First-principles data

Within MACE-MPA-0 (machine-learned potential), TaWMo [P3m1, #156] is found to have a volume per atom of 16.6 Å³ per atom. NbSiC2 [Pm] (+2.4% biaxial strain in the (001) plane) was studied in r²SCAN, where its volume per atom equals 12.3 Å³ per atom. Rb3Na2Br5 [I4/mmm] (+4.5% biaxial strain in the (001) plane) was studied in PET-MAD-S 1.6+D3(BJ) (machine-learned potential), where its strain energy E_s equals 16.01 meV atom⁻¹ and its average in-plane normal stress (+ tensile, − compressive) equals 1.422 GPa. MnBi2Te4 [R-3m, #166] (+3% equibiaxial strain in (0001)) was studied in rev-vdW-DF2, where its total magnetic moment per atom equals 0.71 μB per atom. Within GGA-PBEsol, VCo2 [P-3m1, #164] is found to have a density of states at the Fermi level of 1.354 states/eV per atom, a mean Fermi speed of 2.671 10⁵ m/s, a spin polarization near the Fermi level of -27.29 % and a largest local spin magnetic moment μ_spin of 0.877 μ_B. Within GGA-PBEsol, ScAgO2 [R3m, #160] is found to have a CBM effective mass of 0.46 m0. Within GGA-PBEsol, BiScAl2O6 [I-42m, #121] (under 4 GPa) is found to have a theoretical electronic band gap of 2.65 eV. Within WC, Au3Sn [Pm-3m, #221] is found to have a volume per atom of 18.8 Å³ per atom. Sn2ZnO3 [Cmm2, #35] was studied in rSCAN (remark: doubtful: it includes the strain energy of another functional's geometry), where its E_f equals -1.36 eV atom⁻¹. Within GGA-PBEsol, NiCuSe2S2 [P2/m] (+4.5% shear strain between [010] and [100]) is found to have an electronic density of states near the Fermi level (within about 0.2 eV) of 0.548 states/eV per atom, a strain energy E_s of 1.690 meV atom⁻¹ and a τ of 0.671 GPa. Within r²SCAN, Zn3As2 [Pn-3m, #224] (in the unit cell of Zn3P2) is found to have an electronic density of states near the Fermi level (within about 0.2 eV) of 0.099 states/eV per atom. Within HSE, a sheet of InOCl (-1.2% biaxial strain in its plane) is found to have an EA of 4.61 eV. Al3RhN [Pm-3m, #221] was studied in DFT-LDA, where its ν_VRH equals 0.362, its longitudinal acoustic velocity (polycrystalline average) equals 6.872 km/s, its aggregate shear-wave velocity V_S equals 3.194 km/s and its θ_D^el equals 470.1 K. wurtzite GaAs [P63mc] was studied in GGA-PBEsol, where its B_0 equals 70 GPa. Experimentally, GaAs (F-43m) has a bulk modulus of 75.4 GPa (298 K, adiabatic). Within r²SCAN+D3(BJ), Hf3SSe5 [R3, #146] (+1% (0001) biaxial strain, out-of-plane dimension fixed) is found to have a theoretical smallest valence-to-conduction band gap at the same k-point of 1.616 eV. Within HSE06@PBE, CsPbCl3 [I4/mcm, #140] is found to have a theoretical electronic band gap of 3.05 eV. BaMg2Bi2 [P-3m1, #164] (ε_[0001] = +1.2%, uniaxial) was studied in DFT-LDA, where its strain energy E_s equals 0.779 meV atom⁻¹ and its applied uniaxial stress (σ > 0 for tension) equals 0.640 GPa. Within PET-OMat-S (machine-learned potential), MgI2 [P63/mmc, #194] is found to have an isotropic shear modulus μ (Hill approximation) of 7.11 GPa and a VRH-averaged elastic modulus E of 19.17 GPa. Within GGA-PBEsol, Ba2YTaO6 [P4/mmm, #123] (ε_[110] = +2%, uniaxial) is found to have a strain energy E_s of 4.459 meV atom⁻¹ and an applied uniaxial stress (σ > 0 for tension) of 4.844 GPa. Within SCAN, CsCl-type LiAu is found to have an electronic density of states near the Fermi level (within about 0.2 eV) of 0.222 states/eV per atom and a mean Fermi speed of 9.205 10⁵ m/s. In3PAs2 [Imm2] was studied in r²SCAN+rVV10 (remark: without LO-TO splitting), where its top zone-centre optical mode equals 315 cm-1. Mg2TeSe [P-6m2, #187] was studied in GGA-PBEsol, where its isotropic shear modulus μ (Hill approximation) equals 26.48 GPa, its VRH-averaged elastic modulus E equals 68.62 GPa, its C11 equals 93.43 GPa, its C12 equals 41.67 GPa and its C13 equals 29.39 GPa. Within PET-OMAD-S (machine-learned potential), BaSrZr2O6 [P4/mmm, #123] (+3.6% equibiaxial strain in (001)) is found to have a volume per atom of 15.2 Å³ per atom. Within HSE, MgSb2TiS6 [R3, #146] is found to have a theoretical smallest valence-to-conduction band gap at the same k-point of 1.432 eV. Within MACE-MPA-0 (machine-learned potential), TaNb2N3 [Amm2, #38] (ε_[010] = +1.5%, uniaxial) is found to have a strain energy E_s of 3.880 meV atom⁻¹ and an applied uniaxial stress (σ > 0 for tension) of 7.570 GPa. MgGaAlSe4 [I-4, #82] (under 2 GPa) was studied in r²SCAN, where its volume per atom equals 24.4 Å³ per atom. Within PBE+D3(BJ), ZnSnO2 [P4mm, #99] (under 2 GPa) is found to have a CBM effective mass of 0.46 m0. Within r²SCAN, InAlNAs [Pmm2, #25] is found to have an electronic density of states near the Fermi level (within about 0.2 eV) of 0.223 states/eV per atom and a mean Fermi speed of 6.651 10⁵ m/s. Within r²SCAN, Hf2V2Si3Ge [Pm, #6] (+1.6% equibiaxial strain in (001)) is found to have a volume per atom of 15.6 Å³ per atom. Within GGA-PBE, HfZr2N3 [P-3m1, #164] is found to have a cell length a of 3.236 Å, a cell length c of 7.944 Å, a theoretical density of 9.290 g/cm^3 and a nearest-neighbor distance averaged over all atoms of 2.273 Å. Within PBE+D3(BJ), In2Ga2SSe3 [P3m1, #156] (ε_[1-100] = +1.5%, uniaxial) is found to have a theoretical smallest valence-to-conduction band gap at the same k-point of 0.319 eV. TaTiCo6Al4 [Pmm2, #25] (-0.5% equibiaxial strain in (001)) was studied in PET-OMat-S (machine-learned potential), where its strain energy E_s equals 0.343 meV atom⁻¹ and its average in-plane normal stress (+ tensile, − compressive) equals -0.892 GPa.